DFT results

At the MS0 level, Sc4AsP2Te [No. 65] shows a formation energy per atom of -1.45 eV atom⁻¹.